DFT results

Q: What does DFT (r2SCAN) give for the (001) surface plane of IrPt (#129) (slab: large)?
A: The N adsorption energy (r2SCAN) is 1.08 eV, the O adsorption energy (r2SCAN) is 1.56 eV and the nitrogen adsorption energy minus oxygen adsorption energy with the r2SCAN meta-GGA functional is -0.48 eV.